InGaNAs (Pmn2<sub>1</sub>) by PET-OMat-S (machine-learned potential) => Debye temperature derived from elastic moduli 343.5 K
Hf2NbSb (P4/mmm) by DFT (PBEsol) => Debye temperature derived from elastic moduli 303.7 K
CaPdAgZn (R3m) by DFT (PBEsol) => Debye temperature derived from elastic moduli 241.1 K
MgY2Ag (P4/mmm) by vdW-DF3-opt1 => Debye temperature derived from elastic moduli 267.1 K
BeHgMnTe3 (Imm2) by DFT (PBEsol) (remark: not the ground state) => Debye temperature derived from elastic moduli 177.6 K
Ti<sub>2</sub>Pt<sub>2</sub>GeSi (R3m) by DFT (PBEsol) => Debye temperature derived from elastic moduli 348.1 K
TiMo<sub>2</sub>VSi<sub>4</sub> (Pmm2) by DFT (PBEsol) => Debye temperature derived from elastic moduli 461.1 K
Y<sub>2</sub>InBiO<sub>7</sub> (Ama2) by DFT (PBEsol) => Debye temperature derived from elastic moduli 445.8 K
SrAu<sub>2</sub>InSn (Imm2) by DFT (PBEsol) => Debye temperature derived from elastic moduli 137.6 K
Mg<sub>2</sub>CdHgTe<sub>4</sub> (I-4) by DFT (PBEsol) => Debye temperature derived from elastic moduli 158.9 K
Cs<sub>2</sub>CdTe<sub>2</sub> (Ibam) by DFT (PBEsol) => Debye temperature derived from elastic moduli 102.5 K
PtNi<sub>3</sub>Al<sub>4</sub> (Cmmm) by hybrid DFT (HSE06) => Debye temperature derived from elastic moduli 363.7 K
Ba2CuNiGe6 (Amm2) by DFT (PBEsol) => Debye temperature derived from elastic moduli 315.5 K
Zn<sub>2</sub>In<sub>2</sub>O<sub>5</sub> (R3m) by DFT (PBEsol) => Debye temperature derived from elastic moduli 383.0 K
Ga<sub>2</sub>Te<sub>3</sub> (Cc) by DFT (r2SCAN) => Debye temperature derived from elastic moduli 190.8 K [expt.: Ga2Te3 (zinc-blende, F-43m): Debye temperature = 245 K (polycrystal, from elastic constants, sound velocities)]
CdZrPbO5 (P-1) by DFT (PBEsol) => Debye temperature derived from elastic moduli 334.3 K
Ti<sub>2</sub>W<sub>2</sub>C<sub>3</sub> (C2/m) by DFT (PBEsol) => Debye temperature derived from elastic moduli 594.0 K
CaPtWO<sub>6</sub> (P312) by DFT (PBEsol) => Debye temperature derived from elastic moduli 344.8 K
CdMgZn<sub>2</sub>Te<sub>4</sub> (I-4) by DFT (PBEsol) => Debye temperature derived from elastic moduli 193.3 K
In<sub>4</sub>PSb<sub>3</sub> (P3m1) by DFT (PBEsol) => Debye temperature derived from elastic moduli 204.3 K
HgCd2Zn3Te6 (P3m1) by DFT (PBEsol) => Debye temperature derived from elastic moduli 179.6 K
Sr<sub>2</sub>SnF<sub>8</sub> (C2/m) by DFT (PBEsol) => Debye temperature derived from elastic moduli 295.5 K
Nb<sub>2</sub>IrCo<sub>5</sub> (Amm2) by DFT (PBEsol) => Debye temperature derived from elastic moduli 498.5 K
MnGeF<sub>6</sub> (P-1) by PET-OMat-S (machine-learned potential) => Debye temperature derived from elastic moduli 343.5 K
Ga6PN3Sb2 (Cm) by SevenNet-0 (machine-learned potential) => Debye temperature derived from elastic moduli 196.2 K
ScIn<sub>3</sub>S<sub>6</sub> (R3) by DFT (PBEsol) => Debye temperature derived from elastic moduli 294.3 K
ZnSiN<sub>2</sub> (R-3m) by DFT (PBEsol) => Debye temperature derived from elastic moduli 752.7 K
InGaBP3 (P3m1) by DFT (PBEsol) => Debye temperature derived from elastic moduli 412.1 K
Mo<sub>2</sub>B (P-31m) by hybrid DFT (HSE06) => Debye temperature derived from elastic moduli 581.2 K [expt.: Mo2B (I4/mcm): Debye temperature = 478 K (calorimetric, low-temperature specific heat)]
Ru<sub>3</sub>Sn<sub>2</sub>Si (Cmmm) by DFT (PBEsol) => Debye temperature derived from elastic moduli 331.4 K
NbW<sub>2</sub>MoC<sub>4</sub> (Cmm2) by DFT (PBEsol) => Debye temperature derived from elastic moduli 661.0 K
NbTaW2Si2 (Fmm2) by hybrid DFT (HSE06) => Debye temperature derived from elastic moduli 413.9 K